{"compound": "TaNbO5", "space_group": "No. 31", "system": "-3% isotropic strain within the (001) plane", "method": "PBEsol", "E_strained − E_unstrained [meV per atom]": 27.24, "average of the two in-plane principal stresses (tension taken as positive) [GPa]": -10.45}
{"compound": "HfTiSe2Te2", "system": "two-dimensional structure, uniaxial ΔL/L0 = +1.2% along the in-plane direction orthogonal to a shortest lattice vector", "method": "PET-OMat-S (machine-learned potential)", "E_strained − E_unstrained [meV per atom]": 0.869, "in-plane uniaxial stress (+ tensile, − compressive) [N/m]": 0.566}